Simulation summary

Crystal & Space group & Case & Functional & Average DOS within approximately ±0.4 eV of the Fermi level [states/eV per atom] \\
\hline
Al$_{4}$Ru$_{5}$Ti & P4/mmm & - & HSE06 & 0.519 \\
W$_{3}$NbS$_{3}$Se$_{5}$ & Pm & $\mathrm{V_{S}}^{0}$ (site 3 of 3), 24-atom cell & rVV10 & 0.346 \\